Within DFT-PBEsol, cobalt phosphosulfide (Pca21) is found to have a calculated band gap Eg of 1.08 eV. Experiment gives CoPS (pyrite-type derivative, tetragonal) a band gap of 0.4 eV (298 K).